the [Mg(C₂HO₄)(H₂O)₄]⁺ cation in water (octahedral, singlet, ligand bound by 2 carboxyl O, protonated at carboxyl O; ligand, in any protonation state: oxalate) was studied in B3LYP-D4/C-PCM with no outer waters, where its highest harmonic frequency equals 3842 cm⁻¹. Within B3LYP-D4/C-PCM with no outer waters, aqueous [Mg(NO3)(OH)(H2O)4] (octahedral, singlet, ligand bound by 1 O; ligand, in any protonation state: nitrate) is found to have a highest harmonic frequency of 3841 cm⁻¹. the [Sr(C₆H₅O₂)(H₂O)₇]⁺ cation in water (square antiprismatic, singlet, ligand bound by 1 phenolic O, protonated at phenolic O; ligand, in any protonation state: catecholate) was studied in B3LYP-D4/C-PCM with no outer waters, where its highest harmonic frequency equals 3847 cm⁻¹. aqueous [Co(NH2OH)3(H2O)3]²⁺ (octahedral, quartet, ligand bound by 1 O on N and 2 amine N, protonated at O on N ×2 and amine N; ligand, in any protonation state: hydroxylamine) was studied in B3LYP-D4/C-PCM with no outer waters, where its highest harmonic frequency equals 3827 cm⁻¹.